Ga2 Mg1 S2 Se2 (space group R-3m, No. 166), Va_Mg defect by r2SCAN+rVV10 with HSE06 band edges -> emission width at 300 K (electron capture at charge -1) 0.34 eV
MgMnIn4Se8 (space group R3m), (0001) surface, ending in In over 4 Se and, on the other side, ending in Mn over Mg by r2SCAN+rVV10 -> mean surface energy 0.62 J/m², mean tensile surface stress averaged over directions 0.1 N/m
Mg2HgZnS4 (space group I-42m), Zn on Hg's site, in the growth that favours it most by r2SCAN with HSE06 band edges -> formation energy with Fermi level in mid gap 0.09 eV
theta-Al2O3, Va_Al–Si_Al complex by DFT-r2SCAN (remark: v_Al(-3) may not be converged) -> binding energy (positive if they attract) (Si_Al(+1) + v_Al(-3) → Si_Al–v_Al(-2)) 1.44 eV
CaCuAs (space group P63/mmc), interstitial Cu, in the growth that favours it most by r2SCAN with HSE06 band edges -> formation energy with Fermi level in mid gap 2.27 eV
TaP (space group I41md), (101) surface, ending in half a plane of P over Ta by DFT-r2SCAN -> work function 4.7 eV
AgAuF4 (space group I4/mcm), S on F's site by r2SCAN with HSE06 band edges -> zero phonon line (hole capture at charge -1) 1.87 eV, relaxation energy (hole capture at charge -1) 0.20 eV, emission peak if radiative (hole capture at charge -1) 1.67 eV, emission width at 300 K (hole capture at charge -1) 0.24 eV
Ce3 Sb5 Ti1(10-11) (space group P6_3/mcm, No. 193), TiSb2-terminated, with Ce beneath by r2SCAN+rVV10 -> work function 4.4 eV